Calculated properties

crystal & symmetry & system & functional & remark & result \\
\hline
Ti3Ru2Cu & P4/mmm, no. 123 & Au incorporated on the Cu sublattice, 1-in-4 replacement & r2SCAN & - & lattice constant a 3.074 Å; lattice constant c 9.265 Å; mean distance from the doped site to its 8 nearest neighbours 2.734 Å; change in volume per atom 1.621 % \\
Cd3S2O & Cc, no. 9 & - & HSE06 & - & mean distance from O to its 4 nearest neighbours 2.234 Å; mean distance from S to its 4 nearest neighbours 2.546 Å \\
Zr4ZnInC2 & P-6m2, no. 187 & - & PBEsol & - & lowest optical phonon at the zone centre (negative if imaginary) 46.25 cm⁻¹ \\
V5Al & Cmmm & (100) surface, 8.6 Å film & r2SCAN+D3(BJ)-ATM & - & work function 5.03 eV \\
HfCo4Ge6 & I-42m & (001) surface, 12.8 Å film & r2SCAN & - & mean distance to the nearest neighbour 2.340 Å; distance between the film's outermost nuclei 12.36 Å; shortest distance between two atoms 2.229 Å \\
V4N5 & I4/m & - & r2SCAN & - & density of states within about 0.4 eV of the Fermi level 0.552 states/eV per atom \\
Mg2Zn4SeS4Te & Cm & - & LDA & doubtful: it includes the strain energy of another functional's geometry & formation energy -0.90 eV/atom \\
AgCuHgGeTe4 & I-4, no. 82 & In incorporated on the Ge sublattice, 1-in-4 replacement & optPBE-vdW & - & theoretical gap between filled and empty levels 0.000 eV \\
Fe2HfSi2 & Pbcm & - & r2SCAN & - & density of states within about 0.4 eV of the Fermi level 0.495 states/eV per atom; spin polarisation near the Fermi level 10.74 %; largest spin moment on one atom 1.758 μB \\
KNOF2 & Pnma, no. 62 & (100) face, film 10.3 angstroms in thickness & PBEsol & - & ionization energy 6.72 eV \\
Rb2MgCl2Br2 & I4/mmm & - & HSE06 & - & volume 31.3 Å³/atom \\
Hf2IrSi2 & Immm, no. 71 & (100) face, film 7.5 angstroms in thickness & HSE06 & - & density of states within about 0.2 eV of the Fermi level 0.525 states/eV per atom \\
ScInAl & P-6m2, no. 187 & (11-20) face, film 13.9 angstroms in thickness & r2SCAN+D3(BJ) & - & surface energy 1.17 J/m2 \\
3R-CuAlO2 & - & Se incorporated on the Al sublattice, 1-in-7 replacement & r2SCAN & - & substitution energy 10.54 eV \\
stannite-type Cu2HgSnTe4 & - & Bi incorporated on the Hg sublattice, 1-in-4 replacement & GAM & doubtful: it includes the strain energy of another functional's geometry & substitution energy 0.37 eV \\
Au5Ag6Zn & Immm, no. 71 & (001) face, film 12.0 angstroms in thickness & HSE06 & doubtful: it includes the strain energy of another functional's geometry & surface energy 0.87 J/m2 \\
K2SrSnCl6 & R3, no. 146 & Na incorporated on the K sublattice (site 2 of 2), 1-in-6 replacement & AM05 & - & theoretical widest gap near the Fermi level 3.845 eV; theoretical gap between filled and empty levels 3.845 eV \\
Be12Pd & I4/mmm, no. 139 & - & PBEsol & - & density of states within about 0.4 eV of the Fermi level 0.159 states/eV per atom \\
Cu3AsS4 & Pmn21 & Hg substituting for Cu (site 1 of 2), 1 in 12 & PET-OMat-S (machine-learned potential) & - & substitution energy 0.81 eV \\
Ca2CuAl3 & P63/mmc, no. 194 & (10-10) face, film 14.5 angstroms in thickness & SevenNet-l3i5 (machine-learned potential) & - & surface energy 0.59 J/m2 \\
Pt2Ag5 & C2/m & (001) surface, 12.4 Å film & r2SCAN & - & surface energy 1.19 J/m2 \\
Nb3W4Mo4 & C2/m, no. 12 & (110) face, film 8.9 angstroms in thickness & vdW-DF2 & - & theoretical band gap 0.00 eV \\
BaLaNO & R3m, no. 160 & neutral Ba on the La site, simulation box of 28 atoms & LDA & - & net spin moment of the cell 0.923 μB; largest spin moment on one atom 0.051 μB \\
SrTcO3 & - & thin film exposing the (110) face, thickness: approx. 10 Å, indexing: ordered cell, substitution: S for outermost O & PBEsol & - & ionization energy 4.36 eV \\
layered antiperovskite Li7O2Br3 & - & neutral Br monovacancy (12-fold site), 24-atom host supercell, chemical potentials taken from the elemental phases & BEEF-vdW & doubtful: it includes the strain energy of another functional's geometry & formation energy 3.97 eV \\
ScSbSeTe2 & C2/m, no. 12 & isolated sheet, 1-layer-thick film & r2SCAN+D3(BJ) & - & ionization energy 5.43 eV \\
wolframite-type MgMoO4 & - & (010) face, film 17.1 angstroms in thickness & HISS & - & ionization energy 8.61 eV \\
Cd2Zn2SeTe3 & P3m1, no. 156 & Bi incorporated on the Te sublattice (site 2 of 3), 1-in-12 replacement & HSE06 & - & theoretical widest gap near the Fermi level 0.255 eV; theoretical gap between filled and empty levels 0.000 eV \\
Hf4O3N2 & C2/m, no. 12 & - & PBEsol & - & formation energy -2.51 eV/atom \\
PdSnSe3 & P21/m, no. 11 & - & r2SCAN+D3(BJ)-ATM & - & formation energy -0.36 eV/atom \\
MnCoO4 & Imma & (110) surface, 4.0 Å film & r2SCAN & doubtful & largest spin moment on one atom 2.425 μB \\
BaPdS2 & Cmcm, no. 63 & (110) face, film 17.0 angstroms in thickness & AM05 & - & electron affinity 2.68 eV \\